Calculated properties

| compound | symmetry | method | result |
|---|---|---|---|
| Br5 Cs1 Hg2 | P2$_1$/m, no. 11 | r²SCAN+rVV10 | mean phonon frequency (Cs) 47 cm-1; mean phonon frequency (Hg) 63 cm-1; mean phonon frequency (Br) 95 cm-1 |
| PbV$_2$O$_6$ (lead(II) metavanadate) | C2/m, no. 12 | r²SCAN+rVV10 | mean phonon frequency (Pb) 71 cm-1; mean phonon frequency (V) 382 cm-1; mean phonon frequency (O) 425 cm-1 |
| Ca3Si2O7 | Ima2 | r2SCAN | mean phonon frequency (Ca) 223 cm-1; mean phonon frequency (Si) 585 cm-1; mean phonon frequency (O) 477 cm-1 |
| P1 Ru1 Sc1 | P$\bar{6}$2m, no. 189 | r2SCAN | mean phonon frequency (Sc) 232 cm-1; mean phonon frequency (Ru) 164 cm-1; mean phonon frequency (P) 313 cm-1 |
| Ca2 O8 Pt3 | R$\bar{3}$m, no. 166 | r2SCAN | mean phonon frequency (Ca) 233 cm-1; mean phonon frequency (Pt) 200 cm-1; mean phonon frequency (O) 488 cm-1 |
| Cu1 O12 P2 Rb2 V2 | P2$_1$/c, no. 14 | r2SCAN | mean phonon frequency (Rb) 72 cm-1; mean phonon frequency (Cu) 210 cm-1; mean phonon frequency (V) 376 cm-1; mean phonon frequency (P) 636 cm-1; mean phonon frequency (O) 485 cm-1 |
| Pt1 Rb2 S2 | Immm, no. 71 | r²SCAN+rVV10 | mean phonon frequency (Rb) 83 cm-1; mean phonon frequency (Pt) 116 cm-1; mean phonon frequency (S) 250 cm-1 |
| BaIr2P2 | I4/mmm | r2SCAN | mean phonon frequency (Ba) 78 cm-1; mean phonon frequency (Ir) 132 cm-1; mean phonon frequency (P) 304 cm-1 |